At the r2SCAN meta-GGA level, Ag1 As1 O6 Sb1 [C2/c] shows a formation energy from the elements of -1.1 eV per atom.
At the r2SCAN meta-GGA level, Ag1 Ca2 Ga2 [P4/mbm] shows a formation energy from the elements of -0.4 eV per atom.
According to r2SCAN meta-GGA, Co1 Dy1 Ge1 [Pnma] has a formation energy from the elements of -0.7 eV per atom.
According to r²SCAN+rVV10, Ga1 Ge1 Sr2 Te5 [Cmc2<sub>1</sub>] has a formation energy from the elements of -1.0 eV per atom.
At the r2SCAN meta-GGA level, YMn3Ge2 [C2/m] shows a formation energy from the elements of -0.5 eV per atom.
At the r2SCAN meta-GGA level, Mg5 Zn3 [P6<sub>3</sub>/mcm] shows a formation energy from the elements of -0.1 eV per atom.
According to r2SCAN meta-GGA, Ga2 Mg5 Sr1 [Immm] has a formation energy from the elements of -0.2 eV per atom.
At the r2SCAN meta-GGA level, Hf1 S3 Zr1 [C2/m] shows a formation energy from the elements of -1.8 eV per atom.
At the r2SCAN meta-GGA level, Na2 Pm1 S4 Y1 [P2/m] shows a formation energy from the elements of -2.1 eV per atom.
According to r²SCAN+rVV10, F6 Hg3 Sn1 Te2 [C2/m] has a formation energy from the elements of -1.7 eV per atom.
According to r2SCAN meta-GGA, Al1 Nb4 [Fmmm] has a formation energy from the elements of -0.1 eV per atom.
At the r2SCAN meta-GGA level, C4 Cr4 Y1 [I4/m] shows a formation energy from the elements of -0.2 eV per atom.